According to DFT (PBEsol), MnFe₂Pd₃Ni₆ [No. 25] (ε_biax = +0.8% in the (001) plane) has a unit-cell parameter a of 3.638 Å, a unit-cell edge length b of 3.655 Å, a cell length c of 10.81 Å, a mass density of 9.684 g/cm³, an average nearest-neighbor distance of 2.545 Å and a shortest bond length from Mn to its first coordination sphere of 2.578 Å.
According to DFT (r2SCAN), MnBi₂Se₄ [No. 12] (ε_biax = -0.5% in the (001) plane) has a computed electronic band gap of 0.72 eV.
At the DFT (PBE) level, ordered Zr₀.₅Ti₀.₅O₂ [No. 65] ((100)-plane biaxial strain: +1.6%, cell clamped out of plane) shows a lowest zone-centre optic mode frequency (negative when imaginary) of -264.7 1/cm, a relative permittivity εr (electronic contribution, averaged over directions) of 6.513 and a direction-averaged n(0) of 2.552. As measured, Zr0.5Ti0.5O2 (Pbcn) has a refractive index of 2.2 (film, at 500 nm).
According to DFT (PBEsol), InGaNAs [No. 160] ((0001)-plane biaxial strain: +2.4%, cell clamped out of plane) has a D(E) averaged from about 0.2 eV below to about 0.2 eV above EF of 0.281 states/eV per atom.